When the reaction [CH3O3S]* + HfCl4 → Cl* + [CH3O3S]HfCl3 at a full inhibitor layer of methanesulfonic acid (bound by MeSO3H + OH* → CH3SO3* + H2O; 3.4 per nm²) on a-SiO2 slab with 4.1 surface OH per nm² (1.45 nm² cell, gas at 10 Pa) is calculated with transition-state theory on ωB97M-V//r2SCAN+rVV10 (remark: not checked against measurements; one patch of a glass that a learned potential made; the slab has a lower form; with estimated vibrations), the log10(r_net / s⁻¹) per site at 150 °C, competing reactions neglected is -3.0, the log10(r_net / s⁻¹) per site at 250 °C, competing reactions neglected is -0.4 and the log10(r_net / s⁻¹) per site at 350 °C, competing reactions neglected is -0.5.